[GGA-PBEsol] Fe2Pt3Ni3 [Pmm2], neutral platinum on the iron site (site 2 of 2), 32-atom cell, from the pure elements: ΔEf = 0.50 eV
[GGA-PBEsol] ordered Ta0.5Nb0.5Co2 [F-43m], nickel replacing cobalt, 1 in 16 (remark: doubtful): net spin magnetisation per cell = 0.561 Bohr magnetons
[r²SCAN] Cd2HgSeTe2 [Imm2]: CBM effective mass = 0.04 m_e
[GGA-PBEsol] Hf2TaC3 [I4/mmm], (001) surface, 13.7 Å film (remark: doubtful: it includes the strain energy of another functional's geometry): surface formation energy = 1.92 J/m^2
[GGA-PBEsol] SnP [I4mm], (100) surface, 9.5 Å film: average nearest-neighbor distance ⟨dNN⟩ = 2.600 Å, slab thickness between the outermost nuclei = 7.527 Å, separation of the closest pair of atoms = 2.580 Å
[GGA-PBEsol] ZrNb3C2N2 [P3m1], neutral missing nitrogen atom (next to 6 Nb), 32-atom cell, from the pure elements: ΔEf = 2.25 eV
[GGA-PBEsol] Li4PbSe2I2 [P4/mmm], neutral Se vacancy, 36-atom cell (remark: doubtful: the moment doesn't fit the electron count, so bands are partly filled on this k-mesh): net spin magnetisation per cell = 1.296 Bohr magnetons, highest spin magnetic moment among all atomic sites = 0.298 Bohr magnetons
[DFT-LDA] epsilon-FeSi-type NiSi (remark: doubtful: it includes the strain energy of another functional's geometry): ΔEf = -0.50 eV atom⁻¹ [measured: NiSi (Pnma): formation enthalpy = -85.3 kJ/mol (298 K)]
[r²SCAN] K2GeAs2 [Ibam], neutral missing germanium atom, 30-atom cell: avg. 1NN radial relaxation around the defect (+ outward, − inward) = 0.062 Å, maximum displacement of a host atom from its unrelaxed position = 0.178 Å
[MACE-MPA-0 (machine-learned potential)] eta2-AlCu, zinc replacing copper (site 3 of 3), 1 in 15: ΔE_sub = 0.60 eV
[r²SCAN+D3(BJ)] WS3 [P4/ncc], sheet, 3 layers: electron affinity χ = 4.77 eV
[MACE-MPA-0 (machine-learned potential)] Ca3PCl3 [Pm-3m], neutral missing chlorine atom, 28-atom cell, from the pure elements: ΔEf = 4.26 eV